Compound & System & Method & Remark & Effective correlation energy U_eff [eV] \\
\hline
O-site N dopant in a-InGaZnO$_4$ & host O site with Ga/Zn/In/In neighbours originally at 1.85/2.05/2.16/2.55 Å & r²SCAN & a learned potential made the glass; not checked against measurements, and a related check on crystals missed; a single hole may be bound too weakly; one site in one model & 0.28 \\